crystal	space group	functional	magnetic moment per atom [μB per atom]
Mg2Pd5Pb	P4/mmm	r²SCAN	0.00
ThGeO4	I41/a	r²SCAN+rVV10	0.00
PON	P-62c	PBEsol	0.00
KPbBr3	R-3	r²SCAN+rVV10	0.00